Simulation summary

Crystal & Symmetry & System & Method & Remark & E$_{vac}$ − E$_{CBM}$ [eV] & observed \\
\hline
(100) Bi$_{2}$Li$_{2}$Se$_{3}$S surface & Imm2, no. 44 & 14.0 Å film & PBE & - & 4.0 & - \\
(111) fluorite CaF$_{2}$ surface & - & 9.2 Å film & PBE & - & 1.2 & - \\
Li2VAlO4 & Pmmn & (100) surface, 6.1 Å film & PBEsol & - & 2.4 & - \\
ZrPbBr$_{6}$ & P312, no. 149 & sheet, 1 layer & LDA & - & 4.5 & - \\
Bi$_{2}$Te$_{3}$ & R-3m, no. 166 & sheet, 2 layers & HSE06@PBE & - & 4.2 & Bi2Te3 (R-3m): electron affinity = 5.2 eV \\
ZnSiN2 & R3m & (11-20) surface, 7.7 Å film & PBEsol & - & 4.3 & - \\
(11-20) Ba$_{2}$OS surface & R-3m, no. 166 & 4.1 Å film & PBEsol & - & 1.5 & - \\
(11-20) ZrZnO$_{3}$ surface & R3c, no. 161 & 7.9 Å film & revPBE & - & 2.5 & - \\
(110) zinc-blende AlP surface & - & 3.9 Å film & HSE06@PBE & - & 3.5 & - \\
In5NAs4 & R3m & (11-20) surface, 6.3 Å film & r2SCAN & - & 4.4 & - \\
ordered InBr$_{0.5}$I$_{0.5}$ & Amm2, no. 38 & sheet, 1 layer & rev-vdW-DF2 & doubtful & 2.9 & - \\
Al$_{2}$Si$_{2}$O$_{7}$ & - & (001) film, about 9 Å thick (on the ordered crystal's own axes), with Ga for the outermost Al & PBEsol & - & 2.8 & - \\
(11-20) HfSiC$_{2}$ surface & P3m1, no. 156 & 5.0 Å film & LDA & - & 3.5 & - \\
(010) monoclinic NaOH surface & - & 8.4 Å film & HSE06@PBE & - & 1.3 & - \\
(11-20) Al$_{2}$GaInP$_{4}$ surface & R3m, no. 160 & 5.9 Å film & PBE & - & 5.1 & - \\
ZrHf$_{3}$SSe$_{7}$ & Cm, no. 8 & sheet, 2 layers & HSE06@PBE & - & 4.8 & - \\
B2NP & P3m1 & (11-20) surface, 4.3 Å film & LDA & - & 5.5 & - \\
Si3As3N & P63/m & (0001) surface, 5.7 Å film & PBEsol+D3(BJ) & - & 4.3 & - \\
(110) CdO surface & F-43m, no. 216 & 9.0 Å film & PBEsol & - & 5.2 & - \\
ordered PtS$_{0.5}$Se$_{1.5}$ & Pm, no. 6 & sheet, 2 layers & rev-vdW-DF2 & doubtful & 4.7 & - \\
3R-MoS2 & R3m & sheet, 2 layers & HSE06@PBE & doubtful & 3.8 & MoS2 (P63/mmc): electron affinity = 4 eV \\
W$_{2}$MoS$_{3}$Te$_{3}$ & - & sheet & HSE06 & doubtful & 4.6 & - \\
(111) cubic CdF$_{2}$ surface & - & 19.0 Å film & r2SCAN & - & 4.7 & CdF2 (fluorite, Fm-3m): electron affinity = 4 eV (single crystal, photoemission yield) \\
(10-10) wurtzite MgTe surface & P6$_{3}$mc, no. 186 & 15.8 Å film & r2SCAN & - & 3.1 & - \\